An O atom (neighbours Zn at 1.89 Å (which has 4 O), Zn at 2.03 Å (4 O), Zn at 2.04 Å (3 O), In at 2.45 Å (6 O); 2.59 Å from the defect) at an O vacancy (charge 0; the missing O was bonded to 1 In and 3 Zn; nearest metals Zn at 1.6 Å, Zn at 1.8 Å, In at 1.9 Å, Zn at 2.5 Å and Ga at 3.3 Å) in amorphous InGaZnO4 was studied in DFT-r2SCAN (remark: not checked against measurements; a learned potential made the glass; with the core hole its sign may differ), where its initial-state O 1s core-level binding energy shift relative to the O average in the defect-free film equals 0.05 eV and its initial-state ΔBE(O 1s) vs. the same atom without the defect equals 0.55 eV.